Calculated properties

1. ordered Mg0.5Zn0.5O (P-3m1): DFT (PBEsol) unit-cell parameter a 3.001 Å, unit-cell edge length c 14.69 Å, theoretical density 5.291 g/cm³, mean distance to the closest neighbouring atom 2.116 Å
2. Eu2Ni12P7 (P-6): PBE+U unit-cell parameter a 9.129 Å, unit-cell edge length c 3.709 Å
3. zinc-blende Sn0.5Ge0.5, at 4 gigapascals: DFT (PBEsol) volume per atom 26.7 Å³/atom
4. ordered PdNiSi0.5Ge1.5 (Pm): LDA (VWN) average DOS within approximately ±0.2 eV of the Fermi level 0.326 states/eV per atom
5. LuTaO4 (P-4m2), at 3 gigapascals: PET-OMat-S (machine-learned potential) lowest optical phonon frequency at Γ (imaginary shown as negative) -136.8 cm-1
6. HfZr2GeO8 (I-4): MACE-MPA-0 (machine-learned potential) formation energy per atom -3.15 eV atom⁻¹
7. GaAlNSb (P3m1): DFT (PBE) average DOS within approximately ±0.2 eV of the Fermi level 0.271 states/eV per atom
8. Mn2NiGaAl4 (Pmmm): PET-OMat-S (machine-learned potential) (remark: without LO-TO splitting) ω_max(Γ) 384 cm-1